At the transition-state theory on rev-vdW-DF2//r2SCAN+rVV10 level, the ligand transfer O* + SiF4 → O-SiF3* + F*, which hands F to a top Zn atom (originally bonded to 3 O) on bare wurtzite ZnO(10-10) (1.34 nm² cell) (remark: not checked against measurements; a higher saddle may lie on the way; the saddle covers only a later part of the step) shows a log10 k_ads→TS (s⁻¹) at 150 °C, adsorbed state as reactant of 8.2, a log10 k_ads→TS (s⁻¹) at 250 °C, adsorbed state as reactant of 9.1 and a log10 k_ads→TS (s⁻¹) at 350 °C, adsorbed state as reactant of 9.8. According to r²SCAN, the 16 non-hydroxyl O atoms (those within 4 Å of the defect) at two interstitial H from a split H2 (charge 0; as one H on metal and a hydroxyl; the metals nearest to either H are Zn at 1.6 Å, Ga at 2.4 Å, Zn at 2.5 Å, Ga at 2.6 Å and Zn at 2.7 Å) in amorphous InGaZnO4 of low density (5.53 g/cm³) (remark: not checked against measurements; a learned potential made the glass) has a mean initial-state O 1s core-level shift (CLS) in binding energy vs. the same atoms without the defect of -0.03 eV. At the rev-vdW-DF2//r2SCAN+rVV10 level, the etch step (*Ge)2(*GeBr)GeBr + NH3(g) → (*Ge)2(*GeBr)Ge(NH2) + HBr(g) (NH3 replacing Br) on Ge(100)-(2×1), with one Br on each dimer atom (1.28 nm² cell) (remark: not checked against measurements) shows an initial-state adsorption energy Ead (negative for binding) of -0.25 eV, a reaction energy from separated reactants to separated products of 0.77 eV, an E(adsorbed products) − E(separated reactants) of 0.57 eV and an E_des of the gaseous product of 0.21 eV. At the HISS level, a regular Ga-O bond near the interface of HfO2 on GaN(0001) (0.0 Å into the GaN from interface 1, the Ga face, (0001), of GaN against HfO2, total charge 0, reaction: among the atoms of Ga-O + H2, a step that breaks O-Hf, O-Hf, Hf-O, Hf-O, Hf-H, Hf-O, O-Hf and H-H and forms O-H, O-Hf, Hf-O, O-Hf, Hf-O, Hf-O, Hf-H and Hf-O) (remark: one path at one site in one model; may include a change elsewhere in the stack; not checked against measurements) shows an EIS relative to neutral site + H₂(g) of 1.02 eV and a formation energy of the final state from the neutral site and gas-phase H₂ of 0.83 eV. At the r2SCAN molecular dynamics level, the recoil ejection of TiO from the surface of initially bare TiN(100), then modified (N replaced by 2 O: 8.4 per nm²) (kick along the outward normal to the group TiO as a whole with ligands that it shared with its neighbours, which has 3 Ti-O and 1 O-Ti bonds to the surface and whose Ti lies 0.61 Å below the highest atom, 0.71 nm² cell at 0 K) (remark: not checked against measurements) shows an estimated outward kinetic energy Ek retained by TiO after ejection by a recoil of 13.89 eV of 0.31 eV, an estimated outward kinetic energy Ek retained by TiO after ejection by a recoil of 15.78 eV of 2.53 eV and an estimated outward kinetic energy Ek retained by TiO after ejection by a recoil of 18.9 eV of 6.05 eV. At the HISS level, a Ge dangling bond (backed by two Si and one Ge) with N in place of the Ge near the interface of SiO2 on relaxed Si0.75Ge0.25(001) (0.9 Å into the Si0.75Ge0.25 from interface 1) (remark: one site in one model; shallow levels aren't counted) shows a q (E_VBM ≤ EF ≤ E_CBM, Si₀.₇₅Ge₀.₂₅) of 0.00 e. At the GGA-PBEsol level, tetragonal (P42/nmc) ZrO₂:Tm with Tm at a cation-site fraction of 6.25% and compensating V_O at an O-site fraction of 1.56% (stress-free, Zr₃₀Tm₂O₆₃ SQS supercell, one configuration) (remark: the same calculation in r2SCAN+rVV10 missed its lab check) shows a ⟨ε^S⟩, static relative permittivity of 43.3, an ε_min^S (static, smallest principal value) of 22.3, an ε2^S (static, ε1^S ≤ ε2^S ≤ ε3^S, principal values) of 53.0 and a highest principal static k value at fixed strain of 54.6. According to harmonic transition-state theory on RPBE//rev-vdW-DF2, ligand stripping of Al(CH₃CH(CH₂)CH₃)2* to the mono-ligated Al(CH₃CH(CH₂)CH₃)* with CH₃CH(CH₂)CH₃* left adsorbed on Al-terminated Ni₂Al₃(101̄1) (remark: the saddle has no imaginary mode on a rigid slab) has a log10 of the forward rate coefficient in s⁻¹ at 200 °C of 12.4, a log10 of the forward rate coefficient in s⁻¹ at 300 °C of 12.4, a log10 of the forward rate coefficient in s⁻¹ at 400 °C of 12.4 and a base-10 logarithm of the per-site reverse rate constant in s⁻¹ at 300 °C and unit coverages of 5.1. At the B2GP-PLYP-D3(BJ)//ωB97X-D3(BJ) level, the gas-phase dissociative ionization e⁻ + NbCl5(OMe2) → NbCl4(OMe2)⁺ + Cl + 2 e⁻ (remark: not checked against measurements) shows a thermodynamic energy threshold E_thr at 0 K of 10.13 eV. According to r²SCAN, diamond (Fd-3m) with Sn on 3.12% of the C sites (5.5×10²¹ cm⁻³) (periodic array of neutral dopants, at the undoped r2SCAN lattice, no spin-orbit coupling) (remark: not checked against measurements) has a shift of the lowest VBM sublevel (doped − undoped) of -1.493 eV, a spectral weight of the lowest sublevel of the split valence band edge of 29 %, an energy shift upon doping of the second-lowest component of the split valence band maximum of 0.778 eV and a Bloch spectral weight of the second level of the split VBM in order of increasing energy of 62 %. At the PBEsol on r2SCAN geometries level, Cu diffusion via vacancies in ZrSi₂ (zirconium disilicide) [No. 63] (on Si's site, paired with a Si vacancy, axes c < a < b) (remark: not checked against measurements; activation energies built on it missed their lab check) shows an Em along [001] of 1.20 eV, an in-plane (010) migration barrier, upper bound of 1.26 eV, an upper bound on the 3D migration barrier of 1.92 eV and an energy of the highest solute–vacancy exchange transition state above the lowest-energy solute–vacancy pair of 1.20 eV. According to r2SCAN+rVV10, a freestanding (1̄11)-oriented monoclinic Hf₀.₅Zr₀.₅O₂ (P21/c) thin film with a thickness of 6 cation layers (Hf and Zr in alternate planes, with 2 H2O taken up on each face, doped with 1 La for Hf and 1 interstitial H per 44 Å² cell, dopants in the second cation layer at the face with the higher vacuum level before doping) (remark: not checked against measurements) has a ΔE_sol (host + hexagonal La₂O₃ + H₂O → doped host + monoclinic HfO₂) of 0.785 eV per La. According to RPBE//r2SCAN+rVV10, the reaction Al(CH3)2* → AlCH3* + CH3* (decomposition of an adsorbed fragment; the group's CH3 moves to a surface Ga atom that is bonded to its site, and its Al atom bonds to a surface As atom that is two bonds from its site) at two bonded surface atoms (Ga-CH3 and As-Al(CH3)2) on otherwise clean GaAs(110) surface (in-plane supercell area 1.35 nm²) (remark: not checked against measurements; the initial surface has a lower form; the surface rearranged as it relaxed) has a reaction energy (negative = exothermic) of 0.23 eV and a reaction energy to the product, at the best site found of 0.19 eV. At the PBEsol on rescaled r2SCAN geometries level, one hydrogen atom introduced into the amorphous Ta₅₀Si₂₀N₃₀ structure (one cell, most stable site, distances to neighboring Ta atoms 1.91, 1.97, 2.00 and 2.05 Å, without ZPE correction) (remark: not checked against measurements; a learned potential made the glass) shows a solution energy per atom at the most stable site relative to H₂ gas of -0.32 eV. At the r²SCAN level, lanthanum and tungsten co-doped ZrO₂, monoclinic P21/c polymorph, 12.5% and 6.25% of cation sites respectively (stress-free, Zr₂₆La₄W₂O₆₄ SQS supercell, one configuration) (remark: not checked against measurements; the monoclinic phase is strongly distorted) shows a relative energy with respect to the ferroelectric Pca2_1 phase of -43.7 meV per formula unit. At the ωB97M-V/SMD//B3LYP-D4 level, Ta–O bond cleavage in TaO(OH)₂-OTaO(OH)₂ (Ta₂O₅ cluster model) by HF₂⁻ and NH₄⁺ in aqueous solution (pathway with the new ligand coordinating to the metal first, 3 additional explicit waters, preformed etchant complex at 1 mol/L) (remark: this method missed its lab check; the vibrations don't confirm a saddle; includes the metal's uptake of water; the metal may hold too few waters; forms with a further bridge, which can be much lower, were left out) shows a G_rel(TS2) at 25 °C (Ta–F bond making, isolated reactants = 0) of -102.8 kJ mol⁻¹. According to r²SCAN, a Zn atom (bonded to 3 O; to 4 O without the defect; 1.53 Å from the defect) at an O vacancy (charge 0; the missing O was bonded to 1 Ga and 2 Zn; nearest metals Ga at 1.5 Å, Zn at 1.5 Å, Zn at 2.2 Å, Zn at 3.2 Å and Zn at 3.6 Å) in amorphous Ga-Zn oxide (Ga:Zn = 1:5) (remark: such values missed their lab check; a learned potential made the glass) has a C_Q(⁶⁷Zn) of -12.9 MHz and an electric field gradient asymmetry parameter of 0.58. At the GGA-PBEsol level, Zn at the coincidence interface of Mo(110) with Ru(0001) (one solute atom per 1.05 nm², matched at 15:16 surface cells, rotated by 24.7°, Ru strained by 3% and 0.9%) (remark: the same calculation in r2SCAN missed its lab check; an idealized interface, with no sites tried inside the Ru) shows a Rice-Wang strengthening energy per solute atom (positive = strengthening, negative = embrittling), solute remaining on the Mo surface of -0.55 eV. At the DD-RSH-CAM level, Ag in an interstitial position (Agᵢ) in ordered Hf₀.₅Zr₀.₅O₂ [No. 65] (remark: this charge state isn't settled) shows a closest silver–oxygen distance, charge state -4 of 2.19 Å and a closest silver–oxygen distance, charge state -5 of 2.21 Å. At the ωB97M(2) with measured sublimation enthalpies level, the reaction MoO2(acac)2(g) + 6 SiH4(g) → Mo(s) + 2 CH2CCHCCH(g) + 6 SiO(g) + 15 H2(g) (acac: acetylacetonate) (remark: the same calculation in ωB97M-V missed its lab check) shows a heat of reaction at 298 K (ΔH) of 14.75 eV. According to optB86b-vdW, a bilayer of GaSe-type GaInSe2 (Se-In-Ga-Se from the bottom) on SnSe2 midway between AbC AbbA and AbC BccB stacking (bottom-up stacking notation, uppercase anions, strained into a commensurate 1×1 cell) (remark: not checked against measurements) has an electrostatic potential jump from the vacuum below to the vacuum above of 297.5 mV. At the r²SCAN level, wurtzite AlN with Zn on 4.17% of the cation sites and Sn on 4.17% of the cation sites (stress-free, one quasi-random Al44Zn2Sn2N48 cell, uniform polarization reversal through the layered hexagonal structure) (remark: the same calculation in r2SCAN+rVV10 missed its lab check; real films switch at far lower fields) shows an intrinsic coercive field for forward switching, from the steepest slope of the energy path of 32.3 MV/cm and a backward-switching intrinsic Ec, from the steepest gradient of the energy–polarization path of 32.6 MV/cm. At the LAK on r2SCAN geometries level, a Zn atom (bonded to 4 O; 3.66 Å from the defect) at an O vacancy (charge 0; the missing O was bonded to 1 In and 3 Zn; nearest metals Zn at 1.6 Å, Zn at 2.1 Å, Zn at 2.3 Å, In at 2.6 Å and Zn at 3.3 Å) in amorphous ternary oxide containing indium and zinc in a mole ratio of 1 to 5 (remark: such values missed their lab check; a learned potential made the glass) shows a C_Q(⁶⁷Zn) of 16.8 MHz. According to HSE06 on r2SCAN+rVV10 geometries, a bilayer of PtSSe (S-Pt-Se from the bottom) on PtSSe (Se-Pt-S from the bottom) in AcB AcB stacking (bottom-up stacking notation, uppercase anions) (remark: not checked against measurements) has a calculated energy band gap of 1.2 eV.